{"formula": "SiO2(101) (α-cristobalite, single SiOH: 4.9 nm⁻²)", "case": "C atom (in a molecule with no bond to the surface; bonded to 3 H and C; one of 6 alike) of intact adsorbed SiH2(NHtBu)2, coverage 0.61 × 10¹⁴ cm⁻²", "xc": "r²SCAN ΔSCF on r²SCAN+rVV10 geometries", "remark": "its lab check passed, but had no case like this", "C 1s XPS peak position on a binding-energy scale zeroed at the adsorbate-free surface's vacuum level and calibrated with one measured line [eV]": 290.40}